First-principles data

Calculations on a neutral missing nickel atom (v_Ni) in ZnCu6Ni [P4/mmm] (calculated in a cell of 32 atoms) with AM05 yield an average DOS within approximately ±0.4 eV of the Fermi level of 0.378 states/eV per atom.